First-principles data

crystal; space group; case; functional; remark; result
AgGaMg2S4; I-42m; N-on-S substitution, at the chemical potential limit most favorable to the defect; r2SCAN with HSE06 band edges; further charges may be stable; "defect formation energy ΔHD,q (q = +2, EF = EV) 3.65 eV; defect formation energy ΔHD,q (q = +1, EF = EV) 4.03 eV; defect formation energy ΔHD,q (q = 0, EF = EV) 3.25 eV; defect formation energy ΔHD,q (q = -1, EF = EV) 4.35 eV"
P6Pd20Y3(110) slab; Fm-3m; outermost layer Pd, subsurface Pd2P2, 4 Pd and Y3Pd6P2; r2SCAN meta-GGA; -; surface energy 1.35 J m-2
Cu2Ga2Se3S; C2; (110) surface, ending in Cu over Se, from the bulk band edges; HSE06 hybrid DFT; -; conduction band minimum below the vacuum level 3.98 eV
Ba2CoLa2O12Te2(0001) slab; R-3; outermost layer Ba, subsurface 3 O; r2SCAN+U; -; magnetization integrated within the sphere around each topmost Co atom 2.61 Bohr magnetons
zincite (zinc monoxide); -; vacancy on the O sublattice neighboring an Ag-on-Zn substitution; r2SCAN meta-GGA; -; "pair binding energy (energy cost of separating the pair) for Ag_Zn^0 + V_O^2+ -> (Ag_Zn-V_O)^2+ 0.83 eV; pair binding energy (energy cost of separating the pair) for Ag_Zn^1- + V_O^2+ -> (Ag_Zn-V_O)^1+ 1.77 eV; pair binding energy (energy cost of separating the pair) for Ag_Zn^1- + V_O^0 -> (Ag_Zn-V_O)^1- 1.76 eV"
cavoite (CaO7V3); -; (100)-oriented surface, outermost layer Ca, subsurface 2 O, O and 2 V; r2SCAN+U; -; surface energy 0.78 J m-2
β-gallium sesquioxide; -; vacancy on the O sublattice neighboring a Si-on-Ga substitution; HSE06 hybrid DFT; Si_Ga–v_O(+3) has rearranged away from the named sites; pair binding energy (energy cost of separating the pair) for Si_Ga^1+ + V_O^2+ -> (Si_Ga-V_O)^3+ -0.53 eV
rutile (titanium(IV) oxide); -; In-on-Ti substitution, at the chemical potential limit most favorable to the defect; r2SCAN with HSE06 band edges; further charges may be stable; defect formation energy at mid-gap 0.79 eV